First-principles data

1. cubic ordered Ga₀.₂₅Al₀.₇₅P (#215), vanadium substituting for aluminum, ordered alloy: DD-RSH-CAM nearest-neighbour V–P distance, charge state 0 2.41 Å, off-center displacement of V (charge state 0) 0.01 Å, nearest-neighbour V–P distance, charge state -1 2.45 Å, off-center displacement of V (charge state -1) 0.12 Å